{"formula": "AgAuAl2Te4", "sg": "I-42m", "xc": "r2SCAN and r2SCAN+rVV10", "remark": "signs depend on the cell's orientation", "r41 (electronic contribution) [pm/V]": 2.86, "r63 (electronic contribution) [pm/V]": 3.07}
{"formula": "Zn4V2O9", "sg": "P-3c1", "xc": "DFT (r2SCAN)", "average longitudinal optical (LO) phonon energy [meV]": 63}
{"formula": "half-Heusler MgCuBi", "sg": "F-43m", "xc": "DFT (r2SCAN)", "electrical resistivity at 300 K [uOhm cm]": 18.0}
{"formula": "SrRh2(SeO3)4", "sg": "P2/m", "case": "n-type conduction", "xc": "HSE06+SOC", "thermopower S with 1e+18 carriers/cm³ at 600 K [μV/K]": -748, "thermopower S with 1e+19 carriers/cm³ at 600 K [μV/K]": -550, "thermopower S with 1e+20 carriers/cm³ at 600 K [μV/K]": -355, "thermopower S with 1e+21 carriers/cm³ at 600 K [μV/K]": -172}